First-principles data

Task: estimate the GGA-PBE result for rhombohedral MnS (manganous sulfide) in R3̄m, No. 166.
Answer: calculated band gap 0.4 eV